Simulation summary

[PET-OMat-S+D3(BJ) (machine-learned potential)] In5GaPAs5 (P3m1), -1.5% (0001) biaxial strain: elastic strain energy = 4.556 meV atom⁻¹, mean biaxial stress (tension positive) = -1.816 GPa
[DFT (PBE)] monoclinic NaOH (P21/m), -2% biaxial strain in the (001) plane: elastic strain energy = 2.922 meV atom⁻¹, mean biaxial stress (tension positive) = -2.153 GPa